Calculated properties

Q: What does r2SCAN meta-GGA give for Ca2Ag7Zn in P-4m2?
A: The mean Bader basin volume (Ca) is 15.0 Å³, the mean Bader basin volume (Ag) is 23.6 Å³ and the mean Bader basin volume (Zn) is 17.4 Å³.

Q: What does r²SCAN+rVV10 give for orthorhombic CrPSe3 in Pnma, No. 62?
A: The mean Bader basin volume (Cr) is 10.6 Å³, the mean Bader basin volume (P) is 16.7 Å³ and the mean Bader basin volume (Se) is 26.8 Å³.

Task: estimate the r²SCAN+rVV10 result for monoclinic sodium protactinium zirconium telluride Na3Pa2ZrTe6 in C2/m, No. 12.
Answer: mean Bader basin volume (Na) 9.9 Å³, mean Bader basin volume (Pa) 23.9 Å³, mean Bader basin volume (Zr) 17.7 Å³ and mean Bader basin volume (Te) 44.5 Å³

Q: What does r2SCAN meta-GGA give for tetragonal intermetallic Ba2Au4In3Sn in P-4m2, No. 115?
A: The mean Bader basin volume (Ba) is 27.5 Å³, the mean Bader basin volume (Au) is 29.1 Å³, the mean Bader basin volume (In) is 22.4 Å³ and the mean Bader basin volume (Sn) is 25.5 Å³.

Task: estimate the r2SCAN meta-GGA result for BaSr12Ca3 in P4/mmm.
Answer: mean Bader basin volume (Ba) 52.1 Å³, mean Bader basin volume (Sr) 49.0 Å³ and mean Bader basin volume (Ca) 79.5 Å³

Task: estimate the r2SCAN meta-GGA result for monoclinic potassium protactinium titanium oxide KPaTiO5 in C2/c, No. 15.
Answer: mean Bader basin volume (K) 19.7 Å³, mean Bader basin volume (Pa) 15.9 Å³, mean Bader basin volume (Ti) 8.6 Å³ and mean Bader basin volume (O) 18.0 Å³

Task: estimate the r²SCAN+rVV10 result for monoclinic SnSbBS4 in P2_1, No. 4.
Answer: mean Bader basin volume (Sn) 24.5 Å³, mean Bader basin volume (Sb) 24.1 Å³, mean Bader basin volume (B) 3.9 Å³ and mean Bader basin volume (S) 27.8 Å³

Task: estimate the r²SCAN+rVV10 result for mackinawite (iron(II) sulfide) in P4/nmm, No. 129.
Answer: mean Bader basin volume (Fe) 11.8 Å³ and mean Bader basin volume (S) 24.9 Å³

Task: estimate the r²SCAN+rVV10 result for monoclinic indium(III) telluride in C2/m, No. 12.
Answer: mean Bader basin volume (In) 23.5 Å³ and mean Bader basin volume (Te) 43.1 Å³

Task: estimate the r2SCAN meta-GGA result for Sr2TeF2 in I4/mmm.
Answer: mean Bader basin volume (Sr) 18.1 Å³, mean Bader basin volume (Te) 48.4 Å³ and mean Bader basin volume (F) 14.8 Å³

Task: estimate the r²SCAN+rVV10 result for monoclinic cesium cerium yttrium sulfide Cs2CeY2S6 in C2/m, No. 12.
Answer: mean Bader basin volume (Cs) 37.5 Å³, mean Bader basin volume (Ce) 18.4 Å³, mean Bader basin volume (Y) 14.6 Å³ and mean Bader basin volume (S) 33.9 Å³

Task: estimate the r2SCAN meta-GGA result for tetragonal intermetallic MnRhPt2 in P4/mmm, No. 123.
Answer: mean Bader basin volume (Mn) 9.6 Å³, mean Bader basin volume (Rh) 14.7 Å³ and mean Bader basin volume (Pt) 16.9 Å³

Q: What does r²SCAN+rVV10 give for orthorhombic rubidium silver cadmium chloride Rb2AgCdCl5 in Cmc2_1, No. 36?
A: The mean Bader basin volume (Rb) is 26.5 Å³, the mean Bader basin volume (Ag) is 23.4 Å³, the mean Bader basin volume (Cd) is 16.5 Å³ and the mean Bader basin volume (Cl) is 30.6 Å³.

Q: What does r2SCAN meta-GGA give for tetragonal intermetallic Ca2Pt5Cu2In in P4/mbm, No. 127?
A: The mean Bader basin volume (Ca) is 12.0 Å³, the mean Bader basin volume (Pt) is 21.5 Å³, the mean Bader basin volume (Cu) is 11.6 Å³ and the mean Bader basin volume (In) is 16.4 Å³.

Task: estimate the r2SCAN meta-GGA result for monoclinic AlNa4SbO6 in C2, No. 5.
Answer: mean Bader basin volume (Na) 7.6 Å³, mean Bader basin volume (Al) 3.4 Å³, mean Bader basin volume (Sb) 9.3 Å³ and mean Bader basin volume (O) 14.7 Å³

Q: What does r²SCAN+rVV10 give for Cs3Tl2Br7 in I4/mmm?
A: The mean Bader basin volume (Cs) is 41.7 Å³, the mean Bader basin volume (Tl) is 22.6 Å³ and the mean Bader basin volume (Br) is 41.3 Å³.